formula; space group; system; functional; remark; result
SnNb2S6; P-3m1, No. 164; -; rev-vdW-DF2; -; density of states within about 0.2 eV of the Fermi energy 0.494 states/eV per atom
Sn2CGe; R3m, No. 160; -; DFT (PBE); -; density of states within about 0.2 eV of the Fermi energy 0.181 states/eV per atom
Ir; P63/mmc, No. 194; -; DFT (PBE); -; "density of states within about 0.2 eV of the Fermi energy 1.038 states/eV per atom; ΔE vs. FCC 21.98 meV/atom"
TlGaBi2; P4/mmm, No. 123; -; r2SCAN meta-GGA; -; density of states within about 0.2 eV of the Fermi energy 0.485 states/eV per atom
Sn2Cd2SeTe3; Pmm2, No. 25; -2.4% strain applied along the [001] axis; rev-vdW-DF2; -; "density of states within about 0.2 eV of the Fermi energy 0.219 states/eV per atom; total energy per atom referenced to zero strain 3.045 meV/atom; σ (uniaxial, tension positive) -1.343 GPa"
PdPtPI; P3m1, No. 156; -; r2SCAN meta-GGA; -; density of states within about 0.2 eV of the Fermi energy 0.800 states/eV per atom
ThCr2Si2-type BaFe2As2; -; -; r2SCAN meta-GGA; doubtful; density of states within about 0.2 eV of the Fermi energy 0.610 states/eV per atom
Sr2TiRuO6; P4/mmm, No. 123; -; DFT-LDA; -; density of states within about 0.2 eV of the Fermi energy 0.381 states/eV per atom
SrZnOsO4; I4mm, No. 107; external pressure of 6 GPa; AM05; -; density of states within about 0.2 eV of the Fermi energy 0.420 states/eV per atom
Na4MgCu; I422; -; DFT (PBEsol); -; density of states within about 0.2 eV of the Fermi energy 0.422 states/eV per atom
Ni2GeSi; P21/m, No. 11; external pressure of 7.5 GPa; DFT-LDA; -; density of states within about 0.2 eV of the Fermi energy 0.268 states/eV per atom
VAsBr; -; sheet; DFT (PBEsol); -; "density of states within about 0.2 eV of the Fermi energy 0.980 states/eV per atom; spin polarisation near the Fermi level 99.39 %; highest spin moment of any atom 0.960 μ_B"
Sb2TiAlO6; Pmm2, No. 25; -; DFT (PBEsol); -; "density of states within about 0.2 eV of the Fermi energy 0.199 states/eV per atom; spin polarisation near the Fermi level 52.65 %; highest spin moment of any atom 0.514 μ_B"
D022 HfAl3; -; -; WC; -; "density of states within about 0.2 eV of the Fermi energy 0.324 states/eV per atom; average electron speed at the Fermi level 6.395 10⁵ m/s"
HfTa4C5; C2/m, No. 12; -2.4% strain applied along the [010] axis; DFT (PBEsol); -; "density of states within about 0.2 eV of the Fermi energy 0.269 states/eV per atom; total energy per atom referenced to zero strain 10.93 meV/atom; σ (uniaxial, tension positive) -13.08 GPa"
SrCaAl2O6; P4/mmm, No. 123; -0.75% strain applied along the [001] axis; LDA (VWN); -; density of states within about 0.2 eV of the Fermi energy 0.643 states/eV per atom